Computed values

Q: What does r²SCAN+rVV10 give for orthorhombic Tb2Te3 (space group Fddd, no. 70)?
A: The elastic constant (C44) is 18.9 GPa, the elastic constant (C55) is 29.3 GPa and the elastic constant (C66) is 19.7 GPa.

Task: estimate the r²SCAN result for RhCuZn6 (space group Pmm2).
Answer: elastic constant (C44) 34.0 GPa, elastic constant (C55) 58.4 GPa and elastic constant (C66) 40.4 GPa

Task: estimate the r²SCAN+rVV10 result for Bi2Se2S (space group R3m).
Answer: elastic constant (C11) 87.7 GPa, elastic constant (C12) 26.5 GPa, elastic constant (C13) 19.3 GPa, elastic constant (C33) 35.4 GPa, elastic constant (C44) 18.0 GPa and elastic constant (C14) -9.2 GPa

Q: What does r²SCAN give for monoclinic La2MoCrC3 (space group Cm, no. 8)?
A: The elastic constant (C44) is 69.9 GPa, the elastic constant (C55) is 50.1 GPa, the elastic constant (C66) is 83.3 GPa, the elastic constant (C15) is -18.8 GPa, the elastic constant (C25) is 8.4 GPa and the elastic constant (C35) is 17.1 GPa.

Task: estimate the r²SCAN result for Ca4Ta2O9 (space group P63/m).
Answer: elastic constant (C11) 222 GPa, elastic constant (C12) 105 GPa, elastic constant (C13) 59.4 GPa, elastic constant (C33) 132 GPa and elastic constant (C44) 46.2 GPa

Task: estimate the r²SCAN result for cubic La12Ni6In (space group Im-3, no. 204).
Answer: elastic constant (C11) 63.0 GPa, elastic constant (C12) 30.1 GPa and elastic constant (C44) 10.6 GPa

Q: What does r²SCAN give for CaAgGa (space group Imm2)?
A: The elastic constant (C11) is 116 GPa, the elastic constant (C12) is 21.7 GPa, the elastic constant (C13) is 52.8 GPa, the elastic constant (C22) is 107 GPa, the elastic constant (C23) is 33.1 GPa and the elastic constant (C33) is 92.8 GPa.

Task: estimate the r²SCAN result for tetragonal Nb4NiRh4 (space group I4/mmm, no. 139) (remark: elastically unstable).
Answer: elastic constant (C11) 248 GPa, elastic constant (C12) 258 GPa, elastic constant (C13) 200 GPa, elastic constant (C33) 293 GPa, elastic constant (C44) 112 GPa and elastic constant (C66) 84.7 GPa

Q: What does r²SCAN give for Ti5FeCo4 (space group P4/mmm)?
A: The elastic constant (C11) is 274 GPa, the elastic constant (C12) is 91.4 GPa, the elastic constant (C13) is 91.0 GPa, the elastic constant (C33) is 277 GPa, the elastic constant (C44) is 87.1 GPa and the elastic constant (C66) is 87.7 GPa.

Task: estimate the r²SCAN+rVV10 result for rhombohedral InSbTe2 (space group R3m, no. 160).
Answer: elastic constant (C11) 48.5 GPa, elastic constant (C12) 18.6 GPa, elastic constant (C13) 16.3 GPa, elastic constant (C33) 40.0 GPa, elastic constant (C44) 15.9 GPa and elastic constant (C14) -3.6 GPa

Task: estimate the r²SCAN+U result for rhombohedral Ca4CoO6 (space group R-3c, no. 167).
Answer: elastic constant (C11) 205 GPa, elastic constant (C12) 84.6 GPa, elastic constant (C13) 67.9 GPa, elastic constant (C33) 272 GPa, elastic constant (C44) 69.4 GPa and elastic constant (C14) 4.6 GPa

Task: estimate the r²SCAN result for monoclinic BiNb2O6 (space group C2/m, no. 12).
Answer: elastic constant (C44) 46.5 GPa, elastic constant (C55) 78.1 GPa, elastic constant (C66) 34.7 GPa, elastic constant (C15) 22.4 GPa, elastic constant (C25) 0.5 GPa and elastic constant (C35) -3.6 GPa